| formula | space group | functional | remark | incompressibility [GPa] |
|---|---|---|---|---|
| Sr2ZnGa2 | C2/m | MACE-MPA-0 (machine-learned potential) | - | 32 |
| intermetallic Ni4Cu3Al | I4/mmm | EAM (force field) | doubtful: it relaxed to a cell whose proportions differ from the given one's by over 8% | 110 |
| intermetallic Fe3Pt6Mn2Ni | C2/m | r²SCAN | not the ground state | 204 |
| intermetallic VCuAl | P4/nmm | PET-OMAD-S (machine-learned potential) | - | 137 |